{"compound": "amorphous MoO3 slab model of molybdenum native oxide with 4.1 OH/nm² compared to an amorphous HfO2 slab with 6.7 OH/nm²", "system": "initial uptake of MoO2Cl2 after the inhibitor 3-hexyne (100 Pa; a full layer wherever it stays), precursor partial pressure 10 Pa", "method": "transition-state theory on r²SCAN+rVV10 (no better than guessing on published processes)", "remark": "this method missed its lab check on sticking probabilities; first steps on ideal surfaces, not a film's selectivity; one patch of a glass that a learned potential made; this approach missed its lab check on selectivity; uptake on oxidised Mo is rough", "lg of the uptake rate on surface-oxidised Mo relative to that on HfO2, at 250 °C": -6.8, "lg of the uptake rate on surface-oxidised Mo relative to that on HfO2, at 400 °C": -6.3}